the monoclinic PtCu₂Al (010) surface [C2/m, no. 12] (8.3 Å thick film) was studied in SG4, where its calculated VBM–CBM gap equals 0.00 eV.
Within r²SCAN, a neutral oxygen vacancy (V_{O}) (site 3 of 3) in betaII-lithium manganese orthosilicate (32-atom host supercell) is found to have a net magnetic moment of the simulation cell (spin only) of 20 μ_B and a max. atomic spin moment m_s of 4.243 μ_B.
Within DFT-LDA, neutral magnesium on the silver site (Mg_{Ag}) in tetragonal Mg₅AgIn₄ [P4/mmm, no. 123] (40-atom supercell, referenced to the pure elements) (remark: doubtful: it includes the strain energy of another functional's geometry) is found to have a defect formation energy of 0.71 eV.
orthorhombic Co₂NiPt₂ [Amm2, no. 38] was studied in HSE (remark: doubtful: it includes the strain energy of another functional's geometry), where its E_mix (ref. Co₂Pt₃ and Co₂Ni₃, both I4/mmm) equals -14.37 meV/atom.
An iridium-on-strontium substitution (Ir_{Sr}) in cubic perovskite strontium metasilicate (1 of 8 replaced) was studied in HSE, where its calculated width of the largest electronic gap close to E_F equals 2.820 eV, its calculated energy gap between occupied and unoccupied states equals 2.820 eV, its net magnetic moment of the simulation cell (spin only) equals 3 μ_B and its max. atomic spin moment m_s equals 2.432 μ_B.
Within rVV10, Cr substituting for W (site 2 of 2) in NbW2SnS8 [P3m1] (1 in 6) (remark: doubtful: the cells may be in different spin or electronic states, so their differences needn't come from the stated change) is found to have a near-Fermi-level density of states (DOS, window half-width ≈ 0.4 eV) of 0.263 states/eV per atom and a net magnetic moment of the simulation cell (spin only) of 0.901 μ_B.
Within PET-OMat-S (machine-learned potential), monoclinic Na₁₀CuAgAs₄ [P2/m, no. 10] is found to have an enthalpy of formation of -0.38 eV atom⁻¹.
orthorhombic Ti₄SiCN [Cmc2₁, no. 36] was studied in r²SCAN, where its atomic volume equals 12.4 Å^3/atom.
Within DFT-LDA, a two-dimensional structure of rhombohedral magnesium iodide [R3̄m, no. 166] (1 monolayer) is found to have a cleaving energy of 0.14 J m⁻².
Within GGA-PBEsol, the monoclinic bismuth pyrotitanate (110) surface [C2/m, no. 12] (16.7 Å thick film) is found to have an E_vac − E_CBM of 3.65 eV.
Within GGA-PBEsol, a zirconium-on-barium substitution (Zr_{Ba}) (7-fold site) in triclinic Ba₃Zn₃Ga [P1̄, no. 2] (1 of 12 replaced) is found to have a near-Fermi-level density of states (DOS, window half-width ≈ 0.4 eV) of 0.812 states/eV per atom.
A neutral lithium vacancy (V_{Li}) in tetragonal ordered LiIn₀.₅Al₀.₅Se₂ [I4̄2m, no. 121] (40-atom host supercell) was studied in HSEsol, where its calculated width of the largest electronic gap close to E_F equals 1.994 eV, its calculated energy gap between occupied and unoccupied states equals 0.000 eV, its net magnetic moment of the simulation cell (spin only) equals 1 μ_B and its max. atomic spin moment m_s equals 0.132 μ_B.
Within GGA-PBEsol, the (10-11) surface of Ta6NbCo6 [R-3m] (12.6 Å film) is found to have a near-Fermi-level density of states (DOS, window half-width ≈ 0.2 eV) of 1.209 states/eV per atom.
Within r²SCAN, a neutral oxygen self-interstitial (Oᵢ) in triclinic BaSc₂Se₄O₁₂ [P1̄, no. 2] (38-atom supercell, referenced to the pure elements) is found to have a defect formation energy of -0.04 eV.
A niobium-on-hafnium substitution (Nb_{Hf}) in tetragonal HfCu₂ [I4/mmm, no. 139] (1 of 9 replaced) was studied in r²SCAN, where its energy of substitution equals 0.85 eV.
tetragonal DyRuAsO [P4/nmm, no. 129] was studied in PBEsol+SOC, where its magnetization M equals 1.20 Bohr magnetons per atom.
A carbon-on-oxygen substitution (C_{O}) (site 1 of 2) in tetragonal zinc tantalate [P4₂/mnm, no. 136] (1 of 24 replaced) was studied in r²SCAN (remark: doubtful: two programs disagree under PBEsol), where its max. atomic spin moment m_s equals 1.020 μ_B.
Within GGA-PBEsol, the (11-20) surface of La2ZnVO6 [R-3] (5.6 Å film) (remark: doubtful: the result may have an error that comes from the set-up or the analysis) is found to have a max. atomic spin moment m_s of 0.703 μ_B.
orthorhombic HfTi₂SiO₈ [Cmm2, no. 35] was studied in r²SCAN, where its hole effective mass (harmonic mean over directions) equals 2.186 m₀.
O substituting for N in Hf2CN [I41/amd] (1 in 8) was studied in r2SCAN+D3(BJ), where its near-Fermi-level density of states (DOS, window half-width ≈ 0.4 eV) equals 0.213 states/eV per atom.
Within rev-vdW-DF2, trigonal ordered Zr₀.₇₅Ti₀.₂₅Se₂ [P3̄m1, no. 164] is found to have a near-Fermi-level density of states (DOS, window half-width ≈ 0.4 eV) of 0.214 states/eV per atom and an E_mix (ref. TiSe₂ and ZrSe₂, both P3̄m1) of 14.45 meV/atom.
the orthorhombic ordered In₀.₆Al₀.₄P₀.₂As₀.₈ (100) surface [Imm2, no. 44] (8.3 Å thick film) was studied in HSE, where its average nearest-neighbor distance equals 2.492 Å, its separation of the film's two opposite outermost atomic planes equals 7.069 Å and its minimum interatomic distance equals 2.337 Å.
Within r²SCAN, a thin film exposing the (110) face of MgNbCo₂ (around 9 angstroms thick, outermost cobalt swapped out for nickel) (remark: doubtful) is found to have a work function of 4.22 eV.
Within r²SCAN, the trigonal MgPb₂S₂Se (112̄0) surface [P3m1, no. 156] (10.1 Å thick film) is found to have an E_vac − E_CBM of 3.58 eV.